First-principles data

Ag4AuPd(010) surface in C2/m, monoclinic, 6.1 Å film | LDA (remark: doubtful) | D(E) averaged from about 0.2 eV below to about 0.2 eV above E_F: 0.300 states/eV per atom